When Ge3Si3N8 (R3) is calculated with GGA-PBEsol, the electron effective mass m* is 0.34 m_0.

We ran GLLB-SC on InGaO3 (Cm, no. 8) and found that its electron effective mass m* is 0.25 m_0.

When Sr2PbSnO6 (I4/m) (at 6 GPa) is calculated with AM05, the electron effective mass m* is 0.25 m_0.

When ZnSnO3 (C2/m, no. 12) is calculated with GGA-PBE (remark: doubtful: the differences between the cells may be largely numerical noise or rounding), the electron effective mass m* is 0.16 m_0.

We ran r²SCAN on Ba2SnTiO6 (P4/mmm, no. 123) (at 8 gigapascals) and found that its electron effective mass m* is 0.39 m_0.

We ran GGA-PBE on LiAgCl2 (R-3m, no. 166) (-2% [0001] uniaxial strain) and found that its electron effective mass m* is 0.39 m_0.

When SiO2 (P6222) (+2.4% biaxial strain in the (0001) plane) is calculated with GGA-PBEsol, the electron effective mass m* is 0.52 m_0. In the lab, SiO2 (amorphous) shows an electron mass of 0.5 m_e (film, tunnelling effective mass, thermally grown thin oxide, Fowler-Nordheim tunnelling).

We ran GGA-PBE on MgCd3S4 (R3m) (+2.4% uniaxial strain along [0001]) (remark: doubtful: the differences between the cells may be largely numerical noise or rounding) and found that its electron effective mass m* is 0.17 m_0.

We ran PBEsol+D3(BJ) on ordered Ga0.5Al0.5N (Cm, no. 8) and found that its electron effective mass m* is 0.25 m_0.

We ran DFT-LDA on h-BN (P63/mmc) and found that its electron effective mass m* is 0.51 m_0.

When ordered GaAs0.75P0.25 (Cm, no. 8) (-3% biaxial strain parallel to (001)) is calculated with PBE+D3+SOC, the electron effective mass m* is 0.15 m_0. When GaAs0.75P0.25 (alloy, F-43m) is measured, the electron mass is 0.15 m_e (5.7e+18 carriers per cm³, 300 K, n-type, reflectivity and Faraday rotation).

When AgTlTeO3 (Iba2, no. 45) (+1.12% [100]/[010] shear strain) is calculated with rev-vdW-DF2, the electron effective mass m* is 0.58 m_0.

We ran DFT-LDA on MoWTe4 (C2/m) (+3.6% uniaxial strain along [010]) (remark: doubtful) and found that its electron effective mass m* is 0.55 m_0.

When MoAsF (R3m, no. 160) (+1.5% [1-100] uniaxial strain) is calculated with DFT-LDA (remark: doubtful), the electron effective mass m* is 0.91 m_0.

We ran rev-vdW-DF2 on SnBi4Te7 (P-3m1) (+3.6% biaxial strain in the (0001) plane, other dimensions held) (remark: doubtful: the gap is so narrow that the bands may be inverted) and found that its electron effective mass m* is 0.12 m_0.

When TiPtS4 (P2/m, no. 10) is calculated with TASK (remark: doubtful), the electron effective mass m* is 0.51 m_0.

We ran GGA-PBE on a sheet of WSeS (+1.5% uniaxial strain along a shortest lattice vector) and found that its electron effective mass m* is 0.31 m_0.

When LiBS2 (P3m1, no. 156) (+2% [0001] uniaxial strain) is calculated with GGA-PBEsol, the electron effective mass m* is 0.39 m_0.

When Mg4Zr2SiGeN8 (P1) is calculated with GGA-PBEsol, the electron effective mass m* is 0.35 m_0.

We ran GGA-PBEsol on Al2O3 (R3m, no. 160) (-2.4% [0001] uniaxial strain) and found that its electron effective mass m* is 0.37 m_0.

We ran GGA-PBEsol on InAlGa2O6 (Cm, no. 8) and found that its electron effective mass m* is 0.24 m_0.

When cubic CdTe is calculated with GLLB-SC, the electron effective mass m* is 0.08 m_0. In experiments on it, the electron mass is 0.11 m_e (zincblende, 300 K).

We ran GGA-PBE on ordered Si0.5Ge2.5N4 (Pm, no. 6) (uniaxially strained by +2.4% along [010], zero transverse strain) and found that its electron effective mass m* is 0.26 m_0.

When GeSi2N4 (R3m) (at 8 GPa) is calculated with GFN1-xTB (tight binding), the electron effective mass m* is 0.64 m_0.

When Na4SbTaAs4 (I222, no. 23) is calculated with GGA-PBE, the electron effective mass m* is 0.67 m_0.

When HfSn3O8 (P2) (on the lattice of HfTi3O8) is calculated with GGA-PBEsol, the electron effective mass m* is 0.32 m_0.

We ran r²SCAN on SrPbO2 (P4/mmm, no. 123) and found that its electron effective mass m* is 0.13 m_0.

We ran GGA-PBEsol on Li2SiO3 (Cmc21) (-1.2% biaxial strain in the (001) plane) and found that its electron effective mass m* is 0.55 m_0.

We ran PBE+D3(BJ) on W3MoS4Se4 (Cm, no. 8) (+0.8% biaxial strain parallel to (100)) (remark: doubtful) and found that its electron effective mass m* is 0.58 m_0.

We ran GGA-PBEsol on Zn2SiGeAs4 (Pc, no. 7) and found that its electron effective mass m* is 0.25 m_0.

We ran GGA-PBE on a 2D sheet of ordered GeS0.5Se0.5 (remark: doubtful) and found that its electron effective mass m* is 0.18 m_0.

We ran TPSS on MgScGaO4 (R3m, no. 160) (+3% [0001] uniaxial strain) and found that its electron effective mass m* is 0.39 m_0.